Calculations on the etch step (*O)3Si(OH) + HF(g) + NH3(g) → (*O)2SiF(OH) + *OH + NH3(g) (HF breaking the Si-O back bond, with NH3 as the proton's relay) on SiO2 (amorphous, free surface OH: 1.4 nm⁻²) (initial d(Si-O) = 1.62, 1.63, 1.65, 1.66 Å at the reacting Si, 1.66 Å bond broken, cell area 1.45 nm²) with r2SCAN+rVV10 (remark: one patch of a glass that a learned potential made; one site of one small amorphous model; the saddle covers only a later part of the step; the saddle may be that of another motion; the surface is metastable, as it has a lower form; charges from the smooth valence density) yield a transition-state Bader charge q of the reacting silicon atom of 3.25 e, a transition-state Bader charge q of the reacting oxygen atom of -1.60 e, a transition-state Bader charge q of the reacting fluorine atom of -0.87 e and a transition-state Bader charge q of the reacting nitrogen atom of -1.33 e.